K2CdO2 in I4/mmm | MACE-MPA-0 (machine-learned potential) | Voigt–Reuss–Hill shear modulus 13.41 GPa | modulus of elasticity (Hill average) 34.71 GPa | single-crystal elastic constant C11 41.01 GPa | single-crystal elastic constant C12 14.89 GPa | single-crystal elastic constant C13 17.58 GPa | single-crystal elastic constant C33 85.72 GPa
ZnCdCaO3 in P21/m | PET-OMAD-S (machine-learned potential) | Voigt–Reuss–Hill shear modulus 51.04 GPa | modulus of elasticity (Hill average) 136.3 GPa | ν (Hill average) 0.336 | longitudinal acoustic velocity (polycrystalline average) 5.783 km/s | speed of sound (shear waves, polycrystal) 2.876 km/s | θD^el 420.6 K